Calculations on an InZnRh2(211) slab [Fm-3m] with r2SCAN+rVV10 yield a surface energy of 2.26 J/m².
Calculations on an Al2GaBO6(101) slab [Pnma] with r2SCAN yield a surface energy of 1.58 J/m².
With r2SCAN, we obtain for Hf3ScMnN5 [Cm] a net magnetic moment of 0.00 μB per atom.
Calculations on AuCo7As16O48 [C2/m] with r2SCAN+U yield a density of 5.88 g/cm³ and an energy above competing phases of 16 meV/atom.
With r2SCAN, we obtain for Ti2CN4 [Immm] a net magnetic moment of 0.00 μB per atom.
Calculations on SnMg3Li2P4 [I-42m] (spin-unpolarized) with r2SCAN yield a volume of 21.1 Å³ per atom.
Calculations on Na7Be8MnSiO32As7 [C2] with r2SCAN (remark: the magnetic order is undecided) yield a net magnetic moment of 0.09 μB per atom.
With r2SCAN, we obtain for Zr2SmN3 [P6_3mc] a shear modulus of 146 GPa and a Young's modulus of 359 GPa.
With r2SCAN, we obtain for Al3O5H [Cc] a bulk modulus of 213 GPa.
With r2SCAN, we obtain for Mg2Lu [P4/nmm] (remark: the magnetic order is undecided) a largest atomic moment of 0.17 μB, a magnetisation of 0.05 T, a size of the spin polarisation at Fermi level of 26 % and a lead of parallel spins over the best other order of 2 meV per magnetic atom.
With PBEsol, we obtain for ThSmGe2 [Cmcm] a density of 8.61 g/cm³ and a states at Fermi level of 0.40 per eV per atom.
Calculations on NaKSi2 [I4_1/acd] with r2SCAN yield a volume of 26.5 Å³ per atom.